First-principles data

Task: estimate the DFT (r2SCAN) result for Nb8Rh in I4/mmm.
Answer: E_form -0.16 eV atom⁻¹

Task: estimate the r²SCAN+rVV10 result for La5As4Te in Immm.
Answer: E_form -1.86 eV atom⁻¹

Task: estimate the DFT (r2SCAN) result for V-phase Ni₄Si₇Ti₄.
Answer: E_form -0.72 eV atom⁻¹

Task: estimate the DFT (r2SCAN) result for hexagonal CuInLu in #189.
Answer: E_form -0.46 eV atom⁻¹

Q: What does DFT (r2SCAN) give for hexagonal AlNi₁₂Ti₂V in #187?
A: The E_form is -0.40 eV atom⁻¹.

Task: estimate the DFT (r2SCAN) result for orthorhombic MgPtSi in #62.
Answer: E_form -0.77 eV atom⁻¹

Q: What does DFT (r2SCAN) give for Sr23PdNb4O32 in Cm?
A: The E_form is -2.96 eV atom⁻¹.

Task: estimate the r²SCAN+rVV10 result for Cd2GeSiAs4 in I-4.
Answer: E_form -0.16 eV atom⁻¹

Q: What does r²SCAN+rVV10 give for orthorhombic CaGe₂O₅ in #64?
A: The E_form is -2.26 eV atom⁻¹.

Q: What does DFT (r2SCAN) give for hexagonal Er₂PdSi₃ in #191?
A: The E_form is -0.95 eV atom⁻¹.

Task: estimate the DFT (r2SCAN) result for orthorhombic IrMoNi₂ in #62.
Answer: E_form -0.17 eV atom⁻¹

Task: estimate the DFT (r2SCAN) result for orthorhombic BiCa₂MnO₆ in #36.
Answer: E_form -2.33 eV atom⁻¹

Task: estimate the DFT (r2SCAN) result for Ni3In2Se2 in R-3m.
Answer: E_form -0.36 eV atom⁻¹

Q: What does DFT (r2SCAN) give for RhCu3 in I4/mmm?
A: The E_form is 0.04 eV atom⁻¹.

Q: What does r²SCAN+rVV10 give for Sr2Rh3Zn in R-3m?
A: The E_form is -0.35 eV atom⁻¹.

Q: What does DFT (r2SCAN) give for triclinic Al₁₅O₃₂Sn₈W in #1?
A: The E_form is -2.56 eV atom⁻¹.

Task: estimate the DFT (r2SCAN) result for orthorhombic Ni₃Ta in #59.
Answer: E_form -0.34 eV atom⁻¹

Task: estimate the DFT (r2SCAN) result for rhombohedral Nb₅W₃ in #160.
Answer: E_form -0.04 eV atom⁻¹

Task: estimate the DFT (r2SCAN) result for monoclinic Ga₃InO₆ in #8.
Answer: E_form -1.92 eV atom⁻¹

Task: estimate the r²SCAN+rVV10 result for LaPS in Pnma.
Answer: E_form -1.92 eV atom⁻¹

Task: estimate the r²SCANh result for AgHg8Zn7O16 in P-1.
Answer: E_form -0.84 eV atom⁻¹

Task: estimate the r²SCAN+rVV10 result for monoclinic Ca₃WO₆ (tricalcium tungstate) in #14.
Answer: E_form -3.11 eV atom⁻¹
Experiment gives it a formation enthalpy of -2930.5 kJ/mol (298 K).

Task: estimate the r²SCAN+U result for orthorhombic FeVO₄ (ferric vanadate) in #63.
Answer: E_form -2.07 eV atom⁻¹
Experiment gives FeVO4 (P-1) a formation enthalpy of -277.72 kcal/mol, or -2.0072 eV/atom (298 K).

Task: estimate the DFT (r2SCAN) result for tetragonal C₄HfZr₄ in #87.
Answer: E_form -0.94 eV atom⁻¹

Q: What does r²SCAN+rVV10 give for tetragonal CoCuSn₂Zr₂ in #122?
A: The E_form is -0.55 eV atom⁻¹.

Q: What does DFT (r2SCAN) give for trigonal C₃TaTi₅ in #164?
A: The E_form is -0.72 eV atom⁻¹.

Task: estimate the hybrid DFT (HSE06) result for trigonal Al₂Ga₄O₉ in #165.
Answer: E_form -2.33 eV atom⁻¹

Task: estimate the DFT (LDA) result for Sc5S2 in C2/c.
Answer: E_form -1.16 eV atom⁻¹

Task: estimate the DFT (r2SCAN) result for monoclinic As₂Se₂Te in #12.
Answer: E_form -0.08 eV atom⁻¹

Task: estimate the r²SCAN+rVV10 result for orthorhombic CsCuHfTe₃ in #63.
Answer: E_form -0.93 eV atom⁻¹

Q: What does DFT (r2SCAN) give for cubic MgS₄Zn₃ in #215?
A: The E_form is -1.14 eV atom⁻¹.

Q: What does BEEF-vdW give for tetragonal AgPd₁₄Sb in #123?
A: The E_form is -0.12 eV atom⁻¹.